DFT results

r2SCAN meta-GGA run on alpha-quartz GeO2 (space group P3121), vacancy of Ge next to interstitial H, charge -3, C1 symmetry, local vibrational mode: the highest of 3, mainly a stretch of O-H (remark: rough, as the stretch pulls hard on its neighbours) finished: Δω_harm (H→D at the defect) = -578.8 cm-1, H/D wavenumber ratio in the harmonic approximation on deuteration of the defect = 1.349, harmonic wavenumber shift Δν for ¹⁸O-for-¹⁶O substitution at one oxygen atom 1.05 Å from the defect's hydrogen = -10.6 cm-1
r2SCAN meta-GGA run on hexagonal La2O3 (space group P-3m1), Ge on La's site next to Si on La's site, charge 0, C1 but nearly Cs symmetry, local vibrational mode: the 4th highest of 4 found about its light atoms (remark: its lab check passed, but had no case like this) finished: Δω_harm (²⁸Si→³⁰Si at defect Si) = -5.4 cm-1
r2SCAN meta-GGA run on zinc-blende GaAs (space group F-43m), Ga on As's site next to O on As's site, charge +1, C1 symmetry, local vibrational mode: the 2nd highest of 2 (remark: the ground state's spin is unsure; a nearby empty level may soften the modes too much; the cell may be too small) finished: ν_harm(¹⁸O) − ν_harm(¹⁶O) for isotopic substitution of the defect O = -21.4 cm-1
r2SCAN meta-GGA run on bixbyite In2O3 (space group Ia-3), C on O's site next to F on O's site, charge -1, C1 symmetry, local vibrational mode: the 2nd highest of 3 (remark: its lab check passed, but had no case like this; may lie within the host's longitudinal optical band) finished: harmonic vibrational frequency shift on substituting ¹³C for the defect's ¹²C = -12.1 cm-1, harmonic isotopic shift on replacing a nearby ¹⁶O with ¹⁸O = -6.0 cm-1
r2SCAN meta-GGA run on wurtzite GaN (space group P63mc), Mn on Ga's site next to Si on Ga's site, charge 0, Cs symmetry, local vibrational mode: the 8th highest of 8, in a phonon gap (remark: its lab check passed, but had no case like this) finished: Δω_harm (²⁸Si→³⁰Si at defect Si) = -5.2 cm-1
r2SCAN meta-GGA run on wurtzite aluminum nitride, yttrium-hydrogen pair (Y_Al–Hᵢ), charge +1, Cs symmetry, local vibrational mode: the 4th highest of 4, mostly of atoms other than the defect's H, in a phonon gap (remark: its lab check passed, but had no case like this) finished: Δω_harm (H→D at the defect) = -8.6 cm-1, H/D wavenumber ratio in the harmonic approximation on deuteration of the defect = 1.014, harmonic wavenumber shift Δν for ¹⁵N-for-¹⁴N substitution at one nitrogen atom 1.02 Å from the defect's hydrogen = -8.8 cm-1
r2SCAN meta-GGA run on cubic indium phosphide (space group F4̄3m, cubic), boron-hydrogen pair (B_In–Hᵢ), charge -1, C3v symmetry, local vibrational mode: the 4th highest of 7 found about its light atoms (remark: the defect has a further local mode, which wasn't calculated) finished: Δω_harm (H→D at the defect) = -10.3 cm-1, H/D wavenumber ratio in the harmonic approximation on deuteration of the defect = 1.026, change in harmonic wavenumber when the defect's boron-11 atom is replaced by boron-10 = 13.4 cm-1
r2SCAN meta-GGA run on diamond-cubic germanium (space group Fd3̄m, cubic), gallium-oxygen pair (Ga_Ge–Oᵢ), at the measured lattice, charge -1, C1 but nearly Cs symmetry, local vibrational mode: the 2nd highest of 2 finished: ν_harm(¹⁸O) − ν_harm(¹⁶O) for isotopic substitution of the defect O = -15.2 cm-1